Computed values

r²SCAN+rVV10 gives rhombohedral TlSbTe2(0001) deposited on cubic Si(111) a d_min (film–substrate) of 2.57 Å.